Computed values

crystal  space group  functional  result
Sc4AsTe4  C2/m  r2SCAN+rVV10  ρλ product along the least favorable axis 52.9 ×10⁻¹⁶ Ω m²
LaNi12B6  Cmc21  DFT-r2SCAN  ρλ product along the least favorable axis 46.4 ×10⁻¹⁶ Ω m²
Sc6TeSe5  C2/m  DFT-r2SCAN  ρλ product along the least favorable axis 28.0 ×10⁻¹⁶ Ω m²
BaRh2AsP  Cmcm  DFT-r2SCAN  ρλ product along the least favorable axis 29.1 ×10⁻¹⁶ Ω m²
Sr3Au3Si  C2/m  DFT-r2SCAN  ρλ product along the least favorable axis 85.2 ×10⁻¹⁶ Ω m²
Mo2CoB2  Immm  DFT-r2SCAN  ρλ product along the least favorable axis 13.9 ×10⁻¹⁶ Ω m²
Ni2Rh6Pt  C2/m  DFT-r2SCAN  ρλ product along the least favorable axis 8.56 ×10⁻¹⁶ Ω m²; transport spin polarisation -30 %
NdZn2  Imma  DFT-r2SCAN  ρλ product along the least favorable axis 15.3 ×10⁻¹⁶ Ω m²